## La4Zr3O12 (P1)
r²SCAN shifted to the HSE06 gap results
real part of the refractive index at 589 nm with the electric field 57° off the b axis: 2.05
principal index of refraction at λ = 589 nm with vibration direction 40° from c: 2.08
real part of the refractive index at 589 nm with the electric field 35° off the b axis: 2.09

## LiRhP4O12 (C2/c)
DFT-r2SCAN results
cell volume per atom: 11.6 Å^3/atom

## AgCuZrS3 (Cmcm)
DFT-r2SCAN results
electron effective mass for density of states calculations: 1.8 m₀
electron effective density of states (Nc) at 300 K: 5.9e+19 cm^-3
energy offset of the second conduction band from the first: 0.00 eV
effective hole mass: 0.73 m₀
density-of-states mass md* for holes: 2.1 m₀
effective density of states for holes at T = 300 K: 7.7e+19 cm^-3

## NiAs-type CuSn
DFT-r2SCAN results
smallest copper–copper separation d_min: 2.51 Å
Cu–Sn nearest-neighbor distance: 2.70 Å